First-principles data

Calculations on the neutral copper vacancy (V_{Cu}) in La₂CuAu₃ in Imm2, orthorhombic with r²SCAN yield a ΔM_tot per vacancy of 0.00 μ_B.
With r²SCAN, we obtain for the neutral oxygen vacancy (V_{O}) in La₄Ti₃O₁₂ in R-3, rhombohedral a ΔM_tot per vacancy of 0.00 μ_B.